Computed values

formula & symmetry & case & method & remark & result \\
\hline
Ga1 Ti1 Zn1 & - & (112̄0)-oriented film, ~8 Å thick & HSE06 hybrid DFT & - & computed Eg 0.00 eV \\
trigonal Se3 Sn2 Sr1 & P3̄m1 & - & HSEsol & - & computed Eg 0.69 eV \\
Cu2InAlSe4 & I-42m & Tl substituting for In, 1 in 4 & HSE06 hybrid DFT & doubtful: it includes the strain energy of another functional's geometry & energy of substitution 1.10 eV \\
cubic Ta1 Ti1 W2 & F4̄3m & neutral O in an interstitial position, 32-atom supercell, referenced to the pure elements & DFT (PBEsol) & - & formation energy -2.85 eV \\
tetragonal Ag1 In1 Mg14 & P4/mmm & neutral missing Mg atom (site 4 of 5), 32-atom simulation cell & r2SCAN meta-GGA & - & density of states N(E) averaged over approximately EF ± 0.4 eV 0.422 states/eV per atom \\
Hf3Rh2CuGaAl2 & Cm & neutral Hf vacancy (site 2 of 2), 27-atom cell, from the pure elements & r2SCAN meta-GGA & - & formation energy 3.54 eV \\
monoclinic Co1 Mn1 Ti4 & P2/m & - & HSE06 hybrid DFT & - & computed Eg 0.00 eV \\
monoclinic Pd5 V2 & C2/c & (110) face, 8.7 Å thick layer & DFT (PBEsol) & - & surface energy 1.94 J m⁻² \\